Simulation summary

At the PET-OMat-S (machine-learned potential) level, the point defect Si_Al (11-fold site) in Al4Pt2Cr (C2/m, #12) (1 out of 24) shows a substitution energy of 0.8 eV. According to DFT (PBEsol), the point defect Ca_Ir in D019 Ir3Mo (1 out of 18) has a substitution energy of 2.8 eV. According to vdW-DF3-opt1, the point defect As_Te (site 2 of 3) in SnSiTe3 (P-1, #2) (1 out of 18) (remark: doubtful: it includes the strain energy of another functional's geometry) has a substitution energy of 0.9 eV. According to DFT (PBEsol), the point defect Se_S (next to 4 Ag and 2 Y) in AgYCaS3 (C2/m, #12) (1 out of 18) (remark: doubtful: it relaxed to a cell whose proportions differ from the given one's by over 8%) has a substitution energy of 0.4 eV. According to DFT (PBEsol), the point defect Hf_Nb (next to 3 C and 3 N) in MoNb2CN2 (P3m1, #156) (1 out of 8) has a substitution energy of 0.0 eV. According to hybrid DFT (HSE06), the point defect Hg_Tl (site 1 of 2) in TlRbBr3 (R-3, #148) (1 out of 6) (remark: doubtful: it includes the strain energy of another functional's geometry) has a substitution energy of 1.2 eV. At the DFT (PBEsol) level, the point defect Au_Ni in wolframite-type WNiO4 (1 out of 4) (remark: not the ground state) shows a substitution energy of 3.1 eV. At the r²SCAN+SOC level, the point defect Pb_In (4-fold site) in In3Zn4La2Mg (C222, #21) (1 out of 9) (remark: doubtful: it includes the strain energy of another functional's geometry) shows a substitution energy of 0.2 eV. At the DFT (r2SCAN) level, Se substituting for Te (next to 2 Bi, 3 K and 1 Sc) in K2ScBiTe4 (P2/m) (1 in 16) shows a substitution energy of -0.5 eV. According to DFT (r2SCAN), the point defect Ga_Sn in ζ-Sn3Cu10 (P6_3/m, #176) (1 out of 6) (remark: doubtful) has a substitution energy of -0.5 eV. At the AM05 level, the point defect Se_W in W2Ba3O9 (R-3c, #167) (1 out of 4) (remark: doubtful: it includes the strain energy of another functional's geometry) shows a substitution energy of 7.9 eV. According to hybrid DFT (HSE06), the point defect Ga_Hg in HgCd3S3Se (Cm, #8) (1 out of 4) (remark: doubtful: it includes the strain energy of another functional's geometry) has a substitution energy of -0.1 eV. At the MS-B86bl level, the point defect I_Se (site 1 of 3) in Rb2Sb2SSe3 (P1, #1) (1 out of 12) (remark: doubtful: it includes the strain energy of another functional's geometry) shows a substitution energy of 0.4 eV. According to PET-OMAD-S (machine-learned potential), the point defect Sn_Sb in RhLa6Sb2 (P31m, #157) (1 out of 6) has a substitution energy of 0.8 eV. At the SevenNet-0 (machine-learned potential) level, As substituting for O in ScAl2CNO (R-3m) (1 in 8) shows a substitution energy of 7.6 eV. According to hybrid DFT (HSE06), the point defect Li_Mg (next to 2 Ir, 5 La, 4 Mg and 1 Rh) in RhIrLa2Mg4 (Amm2, #38) (1 out of 12) has a substitution energy of 0.5 eV. According to OFR2, the point defect Pd_Pt (next to 3 Ge, 5 Pt and 2 Si) in Pt6Ge3Si (C2/m, #12) (1 out of 18) (remark: doubtful: it includes the strain energy of another functional's geometry) has a substitution energy of -0.1 eV. At the DFT (LDA) level, F substituting for O in NaBa3BiO6 (R-3c) (1 in 24) (remark: doubtful: it includes the strain energy of another functional's geometry) shows a substitution energy of -1.5 eV. At the DFT (LDA) level, the point defect Sb_Se (site 2 of 2) in Hg3Cd2S3Se2 (Imm2, #44) (1 out of 6) (remark: doubtful: it includes the strain energy of another functional's geometry) shows a substitution energy of 1.7 eV. According to r²SCAN+SOC, the point defect Zn_Hg in AlHg2AgSe4 (I-42m, #121) (1 out of 8) (remark: doubtful: it includes the strain energy of another functional's geometry) has a substitution energy of -1.1 eV. At the DFT (r2SCAN) level, Ca substituting for Ba (site 2 of 2) in 6H-BaRuO3 (P63/mmc) (1 in 6) shows a substitution energy of 0.8 eV. According to hybrid DFT (HSE06), the point defect Ba_Ca in Pd2CaSb (Pnma, #62) (1 out of 8) has a substitution energy of 0.2 eV. At the r²SCAN+rVV10 level, the point defect In_Sn in SnCdPSb (I2_12_12_1, #24) (1 out of 8) (remark: doubtful: it includes the strain energy of another functional's geometry) shows a substitution energy of -0.1 eV. At the GAM level, the point defect Nb_Ti in anti-CdI2-type Ti2O (P-3m1, #164) (1 out of 18) (remark: doubtful: it includes the strain energy of another functional's geometry) shows a substitution energy of 1.1 eV. According to r²SCAN+D3(BJ), the point defect B_C (site 1 of 2) in Ti5ZrC6 (C2/m, #12) (1 out of 18) has a substitution energy of 1.3 eV. At the PET-OMat-S (machine-learned potential) level, Pb substituting for Ge in BaPdGeSi2 (I4mm) (1 in 5) shows a substitution energy of 0.5 eV. According to r²SCAN+rVV10, Cl substituting for Br in CuGaBr4 (I-4) (1 in 20) (remark: doubtful: it includes the strain energy of another functional's geometry) has a substitution energy of -0.3 eV. At the DFT (PBEsol) level, the point defect Si_Sn in SnIr (P-3m1, #164) (1 out of 18) shows a substitution energy of -0.8 eV. According to MACE-MPA-0 (machine-learned potential), the point defect Ga_Sn in SnCoRhTi (F-43m, #216) (1 out of 8) (remark: not the ground state) has a substitution energy of -0.7 eV. At the hybrid DFT (HSE06) level, the point defect In_Mg in AuMgCa4 (F-43m, #216) (1 out of 4) shows a substitution energy of -0.9 eV. According to DFT (r2SCAN), the point defect In_Sn in SnHf5Sb2 (C2/c, #15) (1 out of 4) has a substitution energy of 0.1 eV. At the r²SCAN-L level, the point defect Sc_Hf in AlPtRhHf (I-4m2, #119) (1 out of 8) shows a substitution energy of -0.4 eV.